Simulation summary

CuAg in Pmmn was studied in PET-OMAD-S (machine-learned potential) (remark: without LO-TO splitting), where its ω_max(Γ) equals 213 cm⁻¹.
Within PET-OMAD-S (machine-learned potential), Hg7Cu in Fmmm (lattice fixed to that of Ag7Cu) (remark: without LO-TO splitting) is found to have an ω_max(Γ) of 192 cm⁻¹.